{"formula": "WMoRuCu", "sg": "Pmm2", "xc": "OFR2", "near-Fermi-level density of states (DOS, window half-width ≈ 0.2 eV) [states/eV per atom]": 0.740, "⟨vF⟩ [10⁵ m/s]": 3.992}
{"formula": "MnRhO4", "sg": "P21, no. 4", "xc": "r²SCAN+D3(BJ)", "remark": "doubtful", "near-Fermi-level density of states (DOS, window half-width ≈ 0.4 eV) [states/eV per atom]": 0.369, "near-EF spin polarization [%]": 64.53, "maximum spin magnetic moment on a single atom [μB]": 2.735}
{"formula": "In2Ga3N5", "sg": "R3m, no. 160", "case": "-0.5% uniaxial strain along [11-20]", "xc": "r²SCAN", "mean atomic volume [A^3/atom]": 13.1}
{"formula": "ScHOSe", "sg": "P21/m, no. 11", "xc": "SevenNet-0 (machine-learned potential)", "incompressibility [GPa]": 82}